First-principles data

Formula  Space group  System  Functional  Remark  Result
monoclinic Ra2KIO6  C2/m  -  r2SCAN  -  reaction energy for O2 evolution 2.71 eV per molecule; mass loss as O2 in the first decomposition step 9.0 %
post-perovskite PtCaO3  -  species: O2, start: crystal  r2SCAN  -  reaction energy for O2 evolution 2.45 eV per molecule; mass loss as O2 in the first decomposition step 5.7 %
K4PbO4  P-1  species: O2, start: crystal  PBE  -  reaction energy for O2 evolution 3.41 eV per molecule; mass loss as O2 in the first decomposition step 3.7 %
hexagonal PaRa2TlO6  P6_3mc  -  r2SCAN  the crystal is unstable  reaction energy for O2 evolution 0.69 eV per molecule
Ba2ScIrO6  Fm-3m  -  r2SCAN  -  reaction energy for O2 evolution 4.35 eV per molecule; mass loss as O2 in the first decomposition step 6.6 %
monoclinic Cu2PO4Cl  P2_1/c  -  r2SCAN  the crystal is unstable  reaction energy for O2 evolution -1.50 eV per molecule
triclinic FeNa3KO5  P-1  -  r²SCAN+U  the crystal is unstable  reaction energy for O2 evolution -1.67 eV per molecule
Cs2K2RhO4  C2/m  -  r2SCAN  the crystal is unstable  reaction energy for O2 evolution 4.74 eV per molecule
triclinic AuEu3O6  P-1  -  r2SCAN  -  reaction energy for O2 evolution 1.56 eV per molecule; mass loss as O2 in the first decomposition step 3.2 %
monoclinic Fe3CuO6  Pc  species: O2, start: crystal  r2SCAN  the crystal is unstable  reaction energy for O2 evolution -0.63 eV per molecule
Ba2LuBiO6  Fm-3m  -  r²SCAN+rVV10  -  reaction energy for O2 evolution 4.32 eV per molecule; mass loss as O2 in the first decomposition step 2.1 %
orthorhombic PtRaO3  Pnma  -  r2SCAN  -  reaction energy for O2 evolution 2.85 eV per molecule; mass loss as O2 in the first decomposition step 2.6 %